First-principles data

formula & space group & system & method & remark & result \\
\hline
gaseous GeH3(iBu) & - & name: isobutylgermane & G0W0@ωB97X-D3(BJ)//ωB97X-D3(BJ) & - & binding energy of occupied level 1 (counted from the highest, with levels of like energy grouped) 10.6 eV; binding energy of occupied level 2 (counted from the highest, with levels of like energy grouped) 11.7 eV; binding energy of occupied level 3 (counted from the highest, with levels of like energy grouped) 12.0 eV; binding energy of occupied level 4 (counted from the highest, with levels of like energy grouped) 12.3 eV; binding energy of occupied level 5 (counted from the highest, with levels of like energy grouped) 12.7 eV; binding energy of occupied level 6 (counted from the highest, with levels of like energy grouped) 13.8 eV \\
fluorinated m-HfO2(001) with 7.6 bridging F/nm² & - & C atom (bonded to 3 H and N; one of 6 alike) of intact adsorbed HfCp(NMe2)3, adsorbed at an areal density of 0.95/nm² & HSE06 ΔSCF on r²SCAN+rVV10 geometries & its lab check passed, but had no case like this; one of several forms of this termination; the surface is metastable, as it has a lower form & core-level C 1s binding energy (from the vacuum level of the adsorbate-free surface, calibrated to one measured line) 290.73 eV \\
isolated-molecule (gas-phase) reaction Hf(N(CH3)2)4 + CH3OH → Hf(N(CH3)2)3(CH3O) + HN(CH3)2 & - & - & r²SCAN-D4//ωB97X-D3(BJ) & the same calculation in ωB97M-V missed its lab check on activation energies & activation enthalpy at 298 K (from separated reactants, singlet path) -46.8 kJ/mol \\
reactant complex of the gas-phase ligand exchange SiH2(CH3)(N(CH3)2) + BH3 → SiH3N(CH3)2 + BH2CH3 & - & in the singlet electronic state & PW6B95-D3(BJ)//ωB97X-D3(BJ) & not checked against measurements & enthalpy at 298 K relative to the separated reactants -136.8 kJ/mol \\
amorphous gallium-zinc oxide (5:1 Ga:Zn) & - & O atom (bonded to 3 Ga; 3.09 Å from the defect) at interstitial H (charge +1; as a hydroxyl; nearest metals Ga at 2.4 Å, Ga at 2.5 Å, Ga at 2.9 Å, Ga at 3.1 Å and Zn at 3.3 Å) & HSE06 on r²SCAN geometries & such values missed their lab check; a learned potential made the glass & quadrupole coupling C_Q of ¹⁷O 6.42 MHz \\
Bi3SbTe6 & R-3m & C(i) center, atomically ordered alloy & r²SCAN+rVV10 with HSE06 band edges & a lower state may be missing; this method missed its lab check on levels & zero phonon line (hole capture at charge -1) 0.44 eV; relaxation energy (hole capture at charge -1) 0.14 eV; mean phonon energy (hole capture at charge -1) 27 meV; classical barrier to nonradiative capture (hole capture at charge -1) 0.15 eV; emission width at 300 K (hole capture at charge -1) 0.21 eV \\
cubic yttrium oxide & - & Cu(Y) center, charge +1, spin 1/2, on the Y site with 6 O at a mean 2.28 Å, about C1 symmetry, nucleus: Y with 6 O at 2.21 to 2.44 Å, 2.33 Å from the atom with the most spin & HSE06 & hardly checked against measurements for such a metal; the isotropic part lacks core polarization & isotropic ⁸⁹Y hyperfine coupling a 6.00 MHz; axial ⁸⁹Y hyperfine coupling b (A∥ = a + 2b) 0.19 MHz \\
CO/InP(100)-(2×2), P dimers with one H apiece & - & coverage 0.72 per nm², reacted: its C on 2 P, inserted into a surface bond, and in the surface 1 P-P bond opened & HSE06-D3//r²SCAN+rVV10 & not checked against measurements; other products may be lower & reactive adsorption energy from the gas (negative if exothermic) -0.32 eV \\
(2×2)-O_fcc/Ir(111) at θ_O = 0.25 & - & surface Ir atom (bonded to 9 Ir, and to Cl of the adsorbate; 1.2 Å below the adsorbate-free surface's top heavy atom; one of 2 alike) beside intact adsorbed InCl3, adsorbed at an areal density of 0.98/nm² & PBEsol ΔSCF on r²SCAN+rVV10 geometries & its lab check passed, but had no case like this; partly dissociated, with a bond stretched by over 18% & core-level Ir 4f7/2 binding energy (from the Fermi level, calibrated to one measured line) 60.50 eV; core-level Ir 4f7/2 binding-energy shift (relative to the substrate's own line) -0.31 eV \\
the gas-phase protolysis RhCl3 + H2O2 → Rh(OOH)Cl2 + HCl & - & - & transition-state theory with Eckart tunneling on ωB97M-V//ωB97X-D3(BJ) & this method missed its lab check on rates; a ground state's spin is unsure; overstated, as the saddle lies below the reactants & log10 of the reaction probability per collision (100 °C, high-pressure limit) -0.7; log10 of the reaction probability per collision (200 °C, high-pressure limit) -1.6; log10 of the reaction probability per collision (300 °C, high-pressure limit) -2.2; log10 of the reaction probability per collision (400 °C, high-pressure limit) -2.6 \\
amorphous In-Ga-Zn oxide (In:Ga:Zn = 1:2:1) & - & O atom (neighbours Ga at 1.84 Å (which has 3 O), Ga at 1.86 Å (4 O), Zn at 2.05 Å (5 O); 2.75 Å from the defect) at an O vacancy holding one H (charge 0; as H on metal; the missing O was bonded to 2 Ga and 1 Zn; nearest metals Ga at 1.7 Å, Ga at 1.9 Å, Zn at 2.6 Å, Ga at 3.0 Å and Ga at 3.2 Å) & r²SCAN & not checked against measurements; a learned potential made the glass; it may ionize in a larger cell; this form is never the stable one in HSE06 & isotropic ¹⁷O hyperfine coupling -39.9 MHz; principal ¹⁷O hyperfine value (smallest in size) -29.4 MHz; principal ¹⁷O hyperfine value (middle in size) -29.8 MHz; principal ¹⁷O hyperfine value (largest in size) -60.5 MHz \\
aqueous reaction with reactants HCl and GeF2(OH)(OSiH3) and products SiH3(OH) and GeF2Cl(OH) & - & purely implicit solvation in pure water, undissociated molecules at 1 M & PBE0-D3(BJ)/SMD//B3LYP-D4 & checked against only a few measurements & Gibbs energy of reaction at 25 °C -26.3 kJ/mol \\